First-principles data

Y2Sc2InN5 (P1) (P1-type order, 63% pairs of dissimilar atoms) was studied in GGA-PBEsol, where its volumetric mass density equals 5.894 g cm⁻³, its average nearest-neighbor distance equals 2.274 Å, its unit cell dimension a equals 5.706 Å, its unit cell dimension b equals 6.637 Å and its lattice parameter c equals 7.384 Å. CrF3 (R-3c) (biaxially strained by +2.4% in the (0001) plane) was studied in GGA-PBE, where its max. atomic spin moment m_s equals 2.835 μB. In the lab, unstrained CrF3 (rhombohedral VF3 type, R-3c) shows an ordered moment of 3 μB (for Cr, neutron diffraction). Within HSE, K3Cl2Br (P-6m2) is found to have a computed minimum vertical band gap of 5.474 eV. 21R-SiC (R3m) was studied in PW91, where its ΔE_f equals -0.26 eV per atom. In experiments on SiC (phase not stated), the formation enthalpy is -15 kcal/mol (298 K).